Calculated properties

DFT (r2SCAN) predicts that Zn2Si2PSb3 (No. 5) (remark: doubtful) has a me* of 0.19 m_e.

DFT (LDA) predicts that Nb2Fe3Sn2 (No. 160) has a me* of 0.34 m_e.

r2SCAN+D3(BJ) gives Mg3O2Se (Immm) a me* of 0.27 m_e.

TM predicts that Sr2CdSe3 (No. 71) has a me* of 0.19 m_e.

DFT (LDA) gives MgHgSn2As2P2 (No. 5) (remark: doubtful: the gap is so narrow that the bands may be inverted) a me* of 0.03 m_e.

HSE06+D3(BJ) gives CN2OS2 (No. 19) a me* of 2.34 m_e.

r2SCAN+D4 predicts that Ba2CaZnO4 (No. 65) has a me* of 0.36 m_e.

r2SCAN+D3(BJ) predicts that Sn4GeS4Se6 (No. 156) (remark: doubtful: the gap is so narrow that the bands may be inverted) has a me* of 0.53 m_e.

DFT (LDA) gives ordered Ga0.5Al0.5N (No. 156) (9 GPa) a me* of 0.26 m_e.

DFT (PBEsol) predicts that BaCa2I2Br4 (No. 5) has a me* of 0.79 m_e.

DFT (r2SCAN) predicts that Zn7Se2Te5 (R3m) has a me* of 0.14 m_e.

r2SCAN-L gives RbMgSbBr6 (P312) (remark: doubtful) a me* of 1.29 m_e.

DFT (LDA) gives BaBi2S4 (No. 63) a me* of 0.25 m_e.

r2SCAN+D3(BJ) gives AlB5Sb5As (Pm) a me* of 0.32 m_e.

optB86b-vdW gives K2TeBr4I2 (No. 12) a me* of 0.60 m_e.

TASK gives ordered CdSe0.125Te0.875 (No. 115) a me* of 0.13 m_e.

DFT (PBEsol) predicts that BaSrAg2S2Se (Cm) has a me* of 0.24 m_e.

rSCAN gives Be4Se3O (P-43m) a me* of 0.39 m_e.

hybrid DFT (HSE06) predicts that CdZn3SeTeS2 (No. 25) has a me* of 0.16 m_e.

DFT (LDA) predicts that Be2Mg2SeTe3 (P-4m2) has a me* of 0.31 m_e.

vdW-DF3-opt2 predicts that Ba2SrAs2O8 (No. 166) has a me* of 0.42 m_e.

DFT (r2SCAN) gives Cd2Hg2ZnSe5 (No. 44) a me* of 0.04 m_e.

DFT (PBEsol) gives Na2TlTaSe4 (No. 121) a me* of 0.97 m_e.

MN15-L gives Li4SrAs2 (R-3m) a me* of 0.44 m_e.